First-principles data

Formula  System  Functional  Remark  ⁷¹Ga quadrupolar coupling constant C_Q [MHz]
a-InGaZnO4 (low density, 5.24 g/cc)  Ga atom (bonded to 4 O at 1.82 to 1.90 Å), no defects, quench #1  LAK on r2SCAN geometries  such values missed their lab check; a learned potential made the glass; the sign means little, as η is near 1  -10.9